We ran PBE+U on Gd2Ag2Ge3 (P21/m) and found that its largest on-site spin moment is 6.950 Bohr magnetons.

We ran PBEsol on tavorite FeHLiO$_{5}$P (no spin) (remark: doubtful: it includes the strain energy of another functional's geometry) and found that its total energy with respect to the ferromagnetically initialised solution is 741.1 meV per Fe atom.

When GeSi$_{5}$W$_{3}$ (Cm, #8) (+1.5% uniaxial strain along [010]) is calculated with PBE (remark: doubtful), the density of states within about 0.2 eV of the Fermi energy is 0.100 states/eV per atom.

When MoNi (P$\bar{6}$m2, #187) is calculated with PBEsol (remark: without LO-TO splitting), the top zone-centre optical mode is 262 cm^-1.